{"compound": "Zn2CaS2Te", "space_group": "Imm2, no. 44", "method": "GGA-PBE", "remark": "doubtful", "εs": 10}
{"compound": "Zr3Ta2C5", "space_group": "P-6m2, no. 187", "method": "GGA-PBEsol", "formation enthalpy [eV/atom]": -0.2}
{"compound": "NiCoSi4", "space_group": "I4_1/amd, no. 141", "method": "GGA-PBE", "density of states N(E) averaged over approximately EF ± 0.4 eV [states/eV per atom]": 0.201}
{"compound": "CdTi", "space_group": "Pm-3m, no. 221", "method": "GGA-PBE", "remark": "doubtful: it includes the strain energy of another functional's geometry", "energy relative to the P4/nmm phase [meV per atom]": 147.5}
{"compound": "TiMoSi4", "space_group": "F222", "method": "rSCAN", "density of states N(E) averaged over approximately EF ± 0.2 eV [states/eV per atom]": 0.317}
{"compound": "BiSbTe3", "system": "sheet, +3.2% biaxial strain in its plane", "method": "PET-OMAD-S (machine-learned potential)", "remark": "without LO-TO splitting", "highest-frequency Γ mode without LO–TO splitting [1/cm]": 157}
{"compound": "Hf3GeO8", "space_group": "P4/mmm, no. 123", "method": "r²SCAN", "cell volume per atom [Å³/atom]": 10}
{"compound": "Sn2STe", "space_group": "P4/mmm, no. 123", "system": "in the Ge2STe lattice", "method": "GGA-PBEsol", "density of states N(E) averaged over approximately EF ± 0.2 eV [states/eV per atom]": 0.191, "average Fermi velocity [10⁵ m/s]": 5.597}
{"compound": "NbTaO5", "space_group": "Pm, no. 6", "system": "(001) biaxial strain, ε = -1.5%", "method": "MACE-MPA-0 (machine-learned potential)", "cell volume per atom [Å³/atom]": 14}
{"compound": "BiRu3Hf3As2", "space_group": "P3, no. 143", "method": "GGA-PBEsol", "a [Å]": 6.715, "unit-cell parameter c [Å]": 3.926, "calculated density [g/cm^3]": 12.97, "mean nearest-neighbour distance [Å]": 2.604, "minimum first-shell distance around As [Å]": 2.511, "d_max from As to its first coordination shell [Å]": 2.724}
{"compound": "In2AlP2As", "space_group": "P3m1", "system": "on the lattice of In2GaP2As", "method": "r²SCAN", "mean nearest-neighbour distance [Å]": 2.479, "average Al-site bond length (4 nearest neighbors) [Å]": 2.443}
{"compound": "NbScSr2O6", "space_group": "Amm2, no. 38", "system": "(010) biaxial strain, ε = +1.5%", "method": "HSEsol", "remark": "doubtful: the step to a band edge, which was taken from another method's bands, may not hold here", "calculated band gap Eg [eV]": 3.0}
{"compound": "ZnSnO2", "space_group": "Cm, no. 8", "method": "SevenNet-0+D3(BJ) (machine-learned potential)", "formation enthalpy [eV/atom]": -1.3}
{"compound": "Ga2PSb", "space_group": "R3m", "method": "GGA-PBEsol", "calculated density [g/cm^3]": 5.015, "mean nearest-neighbour distance [Å]": 2.430, "a [Å]": 4.083, "unit-cell parameter c [Å]": 20.10, "average Ga-site bond length (4 nearest neighbors) [Å]": 2.508}
{"compound": "ZrAl2SrO6", "space_group": "I-42m, no. 121", "system": "at p = 2.5 GPa", "method": "PBE0@PBE", "calculated band gap Eg [eV]": 5.4}
{"compound": "Al2SeS", "space_group": "P-3m1, no. 164", "system": "in the Ga2SeS lattice", "method": "PBE+D3(BJ)", "lowest zone-center optical phonon frequency (negative if imaginary) [1/cm]": 27.92, "mean electronic dielectric constant ε∞": 6.436, "n∞ (orientational average)": 2.537, "double refraction (ne − no)": -0.275}
{"compound": "Y2GeSiO7", "space_group": "Cm, no. 8", "method": "DFT-LDA", "calculated min. direct gap [eV]": 4.399}
{"compound": "δ-TiN", "system": "(001) biaxial strain, ε = -0.75%", "method": "PET-OMat-S (machine-learned potential)", "strain energy per atom [meV per atom]": 2.002, "average in-plane stress (σxx + σyy)/2 (tensile > 0) [GPa]": -4.593}
{"compound": "4H-Cu", "space_group": "P63/mmc", "method": "SCAN", "average Fermi velocity [10⁵ m/s]": 10.20}
{"compound": "SnCl4", "space_group": "P2/c, no. 13", "system": "(001) biaxial strain, ε = +2.4%", "method": "PBE+D3", "calculated band gap Eg [eV]": 2.5}
{"compound": "Sn2SrCaO6", "space_group": "Amm2, no. 38", "method": "GGA-PBEsol", "remark": "doubtful", "hole conductivity effective mass (directional harmonic mean) [mₑ]": 1.497}
{"compound": "hexagonal Pd2Ge", "method": "GGA-PBEsol", "calculated band gap Eg [eV]": 0.0}
{"compound": "SnO2", "space_group": "P6_3/mmc, no. 194", "method": "HSE06@PBE", "calculated min. direct gap [eV]": 3.519, "measured": "SnO2 (tetragonal, P42/mnm): band gap 3.6 eV"}
{"compound": "CaTeO4", "space_group": "Cmcm, no. 63", "method": "r²SCAN", "calculated min. direct gap [eV]": 3.254}
{"compound": "SnNiAg2", "space_group": "P4/nmm, no. 129", "system": "(110) biaxial strain, ε = +3%", "method": "GGA-PBEsol", "a [Å]": 4.151, "unit-cell parameter c [Å]": 7.712, "calculated density [g/cm^3]": 9.842, "mean nearest-neighbour distance [Å]": 2.703, "minimum first-shell distance around Ni [Å]": 2.616, "d_max from Ni to its first coordination shell [Å]": 3.025}
{"compound": "Sn2CuAg5", "space_group": "Pmm2, no. 25", "system": "uniaxial strain ∥ [100]: +2.4%", "method": "GGA-PBE", "a [Å]": 4.899, "b-axis lattice constant [Å]": 5.911, "unit-cell parameter c [Å]": 5.192, "calculated density [g/cm^3]": 9.280, "mean nearest-neighbour distance [Å]": 2.913, "minimum first-shell distance around Sn [Å]": 2.924}
{"compound": "GeSi2O6", "space_group": "C2", "system": "+2.4% uniaxial strain along [001], other dimensions held", "method": "GGA-PBEsol", "effective mass of electrons [mₑ]": 0.53}
{"compound": "SnCdCu2O4", "space_group": "C2/m, no. 12", "system": "(001) biaxial strain, ε = -1%", "method": "GGA-PBEsol", "strain energy per atom [meV per atom]": 2.218, "average in-plane stress (σxx + σyy)/2 (tensile > 0) [GPa]": -2.274}
{"compound": "GaScN2", "space_group": "Cm, no. 8", "system": "(001) biaxial strain, ε = -0.75%", "method": "DFT-LDA", "a [Å]": 11.24, "b-axis lattice constant [Å]": 3.329, "unit-cell parameter c [Å]": 7.719, "calculated density [g/cm^3]": 4.954, "mean nearest-neighbour distance [Å]": 1.962, "minimum first-shell distance around Sc [Å]": 2.021}
{"compound": "V2Co3Si4", "space_group": "P-3m1, no. 164", "method": "DFT-LDA", "remark": "doubtful: it includes the strain energy of another functional's geometry", "formation enthalpy [eV/atom]": -0.4}
{"compound": "MoSi2-type AlAu2", "system": "uniaxial strain ∥ [001]: -3%", "method": "GGA-PBEsol", "density of states N(E) averaged over approximately EF ± 0.2 eV [states/eV per atom]": 0.257, "average Fermi velocity [10⁵ m/s]": 11.08, "strain energy per atom [meV per atom]": 4.409, "uniaxial stress (tension positive) [GPa]": -2.108}
{"compound": "GeSc2Se2Te2", "space_group": "I-4m2", "method": "r²SCAN", "cell volume per atom [Å³/atom]": 26}